First-principles data

Q: What does PBEsol give for a (110) slab of Mn5Fe2Ni3 (No. 65) (d_slab = 9.3 Å) (remark: doubtful)?
A: The γ_surf is 2.55 J/m2.

Task: estimate the EV93 result for MnAl (No. 123).
Answer: electronic density of states near the Fermi level (within about 0.4 eV) 0.554 states/eV per atom, spin polarisation in the vicinity of the Fermi level -42.74 % and maximum local spin moment 2.391 μ_B
In experiments on MnAl (τ, P4/mmm), the ordered moment is 1.94 μB (for Mn).

Q: What does r2SCAN give for Rb2Na2Cd2TeSe3 (No. 6)?
A: The Debye temperature from elastic constants is 122.0 K.

Task: estimate the HSE06 result for a neutral Ru-on-Al antisite (site 1 of 2) in Ti5Ru8Al3 (P2/m) (32-atom cell, from the pure elements) (remark: doubtful: it includes the strain energy of another functional's geometry).
Answer: energy of formation 2.90 eV

Q: What does HSE06 give for a neutral vacant Cu site (VCu) (6-fold site) in LaNiCu2 (No. 160) (32 atoms per supercell)?
A: The electronic density of states near the Fermi level (within about 0.4 eV) is 0.450 states/eV per atom.

Task: estimate the AM05 result for Mn incorporated on the Ru sublattice (MnRu) in Mg2RuGa (No. 194) (on 1 of 8 sublattice sites).
Answer: electronic density of states near the Fermi level (within about 0.4 eV) 0.600 states/eV per atom, spin polarisation in the vicinity of the Fermi level -8.15 %, cell spin magnetic moment 2.9 μ_B and maximum local spin moment 3.221 μ_B

Task: estimate the BEEF-vdW result for neutral antisite Al on the In sublattice (AlIn) (10-fold site) in In5Al (No. 69) (24 atoms per supercell).
Answer: electronic density of states near the Fermi level (within about 0.4 eV) 0.461 states/eV per atom

Task: estimate the OFR2 result for Pd substituting for Cu in Cu2HgSnTe4 (I-42m) (1 in 8) (remark: doubtful: it includes the strain energy of another functional's geometry).
Answer: ΔE_sub 0.12 eV

Task: estimate the r2SCAN+rVV10 result for neutral antisite Te on the Se sublattice (TeSe) (site 3 of 6) in NbW3Se6Te2 (No. 6) (24 atoms per supercell) (remark: doubtful: the cells may differ in a second way, such as a distortion that only some of them made, so their differences needn't come from the stated change).
Answer: electronic density of states near the Fermi level (within about 0.4 eV) 0.265 states/eV per atom

Task: estimate the r2SCAN result for a (010) slab of AgGeSiP3 (No. 8) (d_slab = 5.6 Å).
Answer: mean NN distance 2.289 angstrom, z_max − z_min of the slab's atomic positions 4.686 angstrom and shortest interatomic distance 2.203 angstrom

Q: What does PET-OMat-S (machine-learned potential) give for a (010) slab of InScN2 (No. 26) (d_slab = 18.3 Å)?
A: The γ_surf is 1.28 J/m2.

Task: estimate the PBEsol result for a (11-20)-oriented slab of Pd2AsTe (~8 Å thick).
Answer: lattice parameter along the a axis 5.610 angstrom, lattice constant b 6.872 angstrom, mean NN distance 2.540 angstrom and vertical distance between the top and bottom atoms 6.444 angstrom